Calculated properties

## Zn4SeS2Te (space group I-4)
DFT (r2SCAN) results
density ρ: 4.934 g/cm³
avg. NN distance r$_{NN}$: 2.396 Å
unit-cell parameter a: 5.643 Å
lattice parameter c: 11.25 Å
Se–neighbour distance averaged over the 4 closest atoms: 2.473 Å
S–neighbour distance averaged over the 4 closest atoms: 2.354 Å